1. trigonal Hg$_{2}$STe (P3m1), -1% strain applied along the [0001] axis: DFT-PBEsol (remark: without LO-TO splitting) maximum zone-center phonon frequency (no LO-TO splitting) 242 cm⁻¹
2. tetragonal ZrTiN$_{2}$ (P4/mmm), (001) biaxial strain, ε = -0.8%: DFT-PBEsol (remark: without LO-TO splitting) maximum zone-center phonon frequency (no LO-TO splitting) 605 cm⁻¹